Computed values

SCAN run on tantalum niobium hafnium carbide Ta2Nb3HfC6 in P3m1, no. 156 (remark: doubtful: it includes the strain energy of another functional's geometry) finished: ΔH_f = -0.73 eV per atom